DFT results

With r2SCAN on r2SCAN+rVV10 geometries, we obtain for the reaction Si-O + H2O → Si-OH + H-O of one molecule with one Si-O bond in amorphous SiO2 with one OH group to six Si (modelled as Si36O75H6) (at one 1.62 Å bond picked as typical, with the attacked Si bonded to 4 O, and the leaving O to 2 Si at an angle of 131° to the bond) (remark: not checked against measurements; the glass is a bond-switching model) an energy of the unreacted molecule adjacent to the bond vs. the isolated molecule and guest-free glass of -0.10 eV.

Calculations on the reaction Si-O + HF → Si-F + H-O of one molecule with one Si-O bond in amorphous-phase Si2N2O (at one Si–O–Si linkage of 122°, 1.63 Å breaking bond selected for a low-energy saddle point, target Si bonded to 3 O and 1 N, leaving O to 2 Si) with r2SCAN on r2SCAN+rVV10 geometries (remark: not checked against measurements; a learned potential made the glass) yield an energy of the unreacted molecule adjacent to the bond vs. the isolated molecule and guest-free glass of -0.42 eV.

With r2SCAN on r2SCAN+rVV10 geometries, we obtain for the reaction Si-O + H2 → Si-H + H-O of one molecule with one Si-O bond in porous OSG (SiCOH) network of composition Si27C18O45H54 with three Si atoms for every two methyl groups (one typical bond, r = 1.61 Å, θ(Si–O–Si) = 143°, nearest neighbors of attacked Si: 4 O, of leaving O: 2 Si) (remark: not checked against measurements; the glass is a bond-switching model) an energy of the unreacted molecule adjacent to the bond vs. the isolated molecule and guest-free glass of -0.02 eV.

Calculations on the reaction Si-N + HF → Si-F + H-N of one molecule with one Si-N bond in amorphous SiOCN with 11% H (modelled as Si40O40N18C10H14) (at one 1.72 Å bond picked as typical, with the attacked Si bonded to 2 O and 2 N, and the leaving N to 3 Si at angles of 118° and 118° to the bond) with PBE0-D3(BJ) on r2SCAN+rVV10 geometries (remark: not checked against measurements; the glass is a bond-switching model) yield an energy of the unreacted molecule adjacent to the bond vs. the isolated molecule and guest-free glass of -0.15 eV.

Calculations on the reaction Si-N + H2S → Si-SH + H-N of one molecule with one Si-N bond in hydrogenated amorphous silicon nitride (SiN:H) with 20% H (modelled as Si44N62H26) (at one 1.79 Å bond picked for a low transition state, for a low product and as typical, with the attacked Si bonded to 1 H and 3 N, and the leaving N to 1 H and 2 Si at angles of 109° and 136° to the bond) with PBE0-D3(BJ) on r2SCAN+rVV10 geometries (remark: not checked against measurements; the glass is a bond-switching model; includes a lasting rearrangement of the glass) yield an energy of the unreacted molecule adjacent to the bond vs. the isolated molecule and guest-free glass of -0.21 eV.

Calculations on the reaction Si-CH3 + H2O → Si-OH + CH4 of one molecule with one Si-CH3 bond in Si40C44H60 model of a-SiC:H at 42 at% H (single typical site, bond length 1.88 Å, first shell of target Si: 4 C, of leaving C: 3 H and 1 Si, angles to the bond at C: 106°, 108°, 120°) with rev-vdW-DF2 on r2SCAN+rVV10 geometries (remark: not checked against measurements; the glass is a bond-switching model) yield an energy of the unreacted molecule adjacent to the bond vs. the isolated molecule and guest-free glass of -0.16 eV.

With rev-vdW-DF2 on r2SCAN+rVV10 geometries, we obtain for the reaction Si-O + H2O → Si-OH + H-O of one molecule with one Si-O bond in carbon-bridged OSG (SiCOH) with bridging CH2:O = 1:3 (model Si32C16O48H32) (one site chosen for a low-lying TS, d(Si–O) = 1.63 Å, ∠Si–O–Si = 134°, 4 O on the attacked Si, 2 Si on the leaving O) (remark: not checked against measurements; the glass is a bond-switching model) an energy of the unreacted molecule adjacent to the bond vs. the isolated molecule and guest-free glass of -0.50 eV.

Calculations on the reaction Si-N + HF → Si-F + H-N of one molecule with one Si-N bond in Si28B24N54C8H10 model of amorphous SiBCN with 8 at.% hydrogen (attack at the Si of one SiN4 unit, 1.78 Å bond taken as typical, leaving N shared by 3 Si at 111° and 122° to this bond) with PBE0-D3(BJ) on r2SCAN+rVV10 geometries (remark: not checked against measurements; the glass is a bond-switching model; this glass's gap and easiest reactions may be those of defects) yield an energy of the unreacted molecule adjacent to the bond vs. the isolated molecule and guest-free glass of -0.38 eV.